rev-vdW-DF2 run on diffusion of the Si self-interstitial in bulk CoSi2 (remark: the same calculation in r2SCAN missed its lab check; the defect's lowest form includes an antisite, and might come apart) finished: migration activation energy = 2.62 eV